r²SCAN gives AcF8Pd2 [Immm] an average QTAIM atomic volume of Pd of 13.2 Å^3, an average QTAIM atomic volume of Ac of 20.7 Å^3 and an average QTAIM atomic volume of F of 14.1 Å^3. r²SCAN gives GaSn2Ti5 [I4/mcm] an average QTAIM atomic volume of Ti of 13.0 Å^3, an average QTAIM atomic volume of Ga of 20.9 Å^3 and an average QTAIM atomic volume of Sn of 28.5 Å^3.